Calculated properties

Task: estimate the PBEsol+D3(BJ) result for LiBa2O6Br [Fm-3m].
Answer: cell volume per atom 12.7 A^3/atom

Q: What does GGA-PBEsol give for tetragonal Mg5Y [P4/mmm]?
A: The electronic DOS in a window of about ±0.2 eV centered on the Fermi energy is 0.566 states/eV per atom and the relative total energy (Cmmm phase taken as zero) is 9.39 meV atom⁻¹.

Task: estimate the GGA-PBEsol result for orthorhombic HfGe2SiO8 [Cmmm].
Answer: cell volume per atom 9.7 A^3/atom

Task: estimate the GAM result for monoclinic BaLaNiAsO6 [Cm].
Answer: maximum site-projected spin moment 1.519 μ_B

Task: estimate the DD-r2SCANH result for C5N4 [R3c].
Answer: computed min. direct gap 10.12 eV

Q: What does PET-MAD-S 1.6 (machine-learned potential) give for trigonal Mg7Bi2 [P-31m]?
A: The Voigt–Reuss–Hill shear modulus is 16.25 GPa, the Hill-averaged Young's modulus is 43.36 GPa, the single-crystal elastic constant C11 is 65.33 GPa, the single-crystal elastic constant C12 is 36.69 GPa, the single-crystal elastic constant C13 is 29.47 GPa and the single-crystal elastic constant C33 is 70.77 GPa.

Task: estimate the r2SCAN+D3(BJ) result for monoclinic As4Te3S3 [Cm] (+2.4% equibiaxial strain in (001)).
Answer: cell volume per atom 26.0 A^3/atom

Task: estimate the r²SCAN result for CuMoF6 [R-3].
Answer: electronic DOS in a window of about ±0.2 eV centered on the Fermi energy 0.512 states/eV per atom, spin polarisation of the electronic states near the Fermi level 100 % and maximum site-projected spin moment 1.309 μ_B

Task: estimate the SevenNet-0 (machine-learned potential) result for trigonal HfSnPtTe6 [P3m1] (remark: doubtful: it includes the strain energy of another functional's geometry).
Answer: E_form -0.46 eV atom⁻¹

Q: What does PET-MAD-S 1.6 (machine-learned potential) give for TiPt2Al [P4/mmm]?
A: The lowest q = 0 optical phonon frequency ν_opt (minus sign if imaginary) is 73.60 cm^-1.

Q: What does r²SCAN give for Pt5Ga3 [Pbam] (-3% uniaxial strain along [001], other dimensions held)?
A: The electronic DOS in a window of about ±0.4 eV centered on the Fermi energy is 0.262 states/eV per atom and the stress along the uniaxial loading direction (positive for tension) is -9.639 GPa.

Q: What does GGA-PBEsol give for orthorhombic NbPdSi [Pnma] (-1.2% equibiaxial strain in (010)) (remark: doubtful: the average over energy may be far from the value at the Fermi level itself, and can even change the other way)?
A: The electronic DOS in a window of about ±0.4 eV centered on the Fermi energy is 0.572 states/eV per atom.

Task: estimate the WC result for trigonal Mg3Zn3S4Te2 [P3m1].
Answer: E_form -0.83 eV atom⁻¹

Q: What does DFT-LDA give for trigonal PbNb2S6 [P-31m] (remark: doubtful: it includes the strain energy of another functional's geometry)?
A: The E_form is -0.82 eV atom⁻¹.

Q: What does SevenNet-0 (machine-learned potential) give for Pt3CuAl3 [R3m]?
A: The single-crystal elastic constant C44 is 31.16 GPa, the VRH Poisson's ratio is 0.400, the longitudinal sound velocity v_l (polycrystalline) is 4.458 km s⁻¹, the polycrystalline transverse sound velocity is 1.821 km s⁻¹ and the elastic Debye temperature θ_D is 247.2 K.

Task: estimate the PBEsol+SOC result for rhombohedral TlPrS2 [R-3m] (lattice parameters set to KPrS2 values).
Answer: maximum site-projected spin moment 1.849 μ_B and maximum absolute local orbital moment 1.929 μ_B

Q: What does LDA+U give for tetragonal K2FeF5 [P4/mmm]?
A: The magnetization M is 0.00 μ_B/atom.

Q: What does MACE-MPA-0 (machine-learned potential) give for tetragonal MgBeZn2Se4 [I-42m]?
A: The Voigt–Reuss–Hill shear modulus is 27.08 GPa, the Hill-averaged Young's modulus is 70.35 GPa, the single-crystal elastic constant C11 is 85.50 GPa, the single-crystal elastic constant C12 is 46.70 GPa, the single-crystal elastic constant C13 is 46.85 GPa and the single-crystal elastic constant C33 is 74.17 GPa.

Task: estimate the r2SCANh result for trigonal Hf2TiS4Se2 [P3m1].
Answer: computed min. direct gap 0.801 eV

Q: What does r²SCAN give for cubic Ag4CuIn [F-43m] (remark: without LO-TO splitting)?
A: The highest phonon wavenumber at q = 0 (without LO–TO splitting) is 270 cm^-1.

Task: estimate the HSE result for rhombohedral Hf3Te4 [R-3m] (remark: doubtful: it includes the strain energy of another functional's geometry).
Answer: E_form -0.58 eV atom⁻¹

Q: What does GGA-PBEsol give for tetragonal K4WO5 [I4] (+1% equibiaxial strain in (110))?
A: The conduction-band effective mass is 0.70 m_e.

Q: What does GGA-PBEsol give for FeCo4Mn [P6/mmm]?
A: The electronic DOS in a window of about ±0.2 eV centered on the Fermi energy is 1.581 states/eV per atom, the spin polarisation of the electronic states near the Fermi level is -16.20 %, the maximum site-projected spin moment is 2.536 μ_B and the orbital moment m_orb of the most strongly magnetic element is 0.007 μ_B.

Q: What does PET-OMAD-S+D3(BJ) (machine-learned potential) give for trigonal Ga2Al4As3Sb3 [P3m1]?
A: The lowest q = 0 optical phonon frequency ν_opt (minus sign if imaginary) is 32.65 cm^-1.

Q: What does r²SCAN give for NbMn4Mo5 [P4/mmm] (remark: doubtful)?
A: The computed band gap is 0.00 eV.

Task: estimate the r²SCAN result for Cs2InBiI6 [Fm-3m] (+3% biaxial strain in the (111) plane).
Answer: cell volume per atom 51.0 A^3/atom

Task: estimate the PET-MAD-S 1.6 (machine-learned potential) result for tetragonal YSc2Pd3 [P4/mmm] (+0.8% equibiaxial strain in (001)).
Answer: E_strained − E_unstrained 1.098 meV atom⁻¹ and mean in-plane stress (negative in compression) 1.151 GPa

Task: estimate the N12 result for tetragonal Co3GaAl2 [P4/mmm].
Answer: electronic DOS in a window of about ±0.4 eV centered on the Fermi energy 0.546 states/eV per atom

Q: What does GGA-PBEsol give for Rb2Sn2SbBi [P3m1]?
A: The lowest q = 0 optical phonon frequency ν_opt (minus sign if imaginary) is 30.17 cm^-1.

Q: What does PET-OMat-S (machine-learned potential) give for monoclinic Ba2SrPbTe4 [P2/m] (remark: without LO-TO splitting)?
A: The highest phonon wavenumber at q = 0 (without LO–TO splitting) is 121 cm^-1.

Task: estimate the r²SCAN result for monoclinic CuHgTlTe3 [Cm].
Answer: bulk elastic modulus 42 GPa

Task: estimate the rigid-ion Morse (force field) result for monoclinic BaSrCa4O6 [C2/m].
Answer: cell volume per atom 15.1 A^3/atom